Within r²SCAN molecular dynamics, a struck Ga lattice atom in gallium mononitride (GaN) (P63mc) (wurtzite phase, 42.8 eV PKA bonded to 4 N, 192 atoms, T = 0 K, launched ~3° off [0001] and 3° off the vector to a bonded neighbor, aimed to miss the N atom 1.9 Å ahead by 0.1 Å, one MD run) is found to have a number of Ga lattice sites left unoccupied of 0.00, a number of N lattice sites left unoccupied of 1, a residual misplaced atom count (interstitial, shifted or anti-site) of 2, a N_repl (same-species replacements) of 0.00 and a final distance of the primary recoil atom from its original lattice site of 0.0 Å.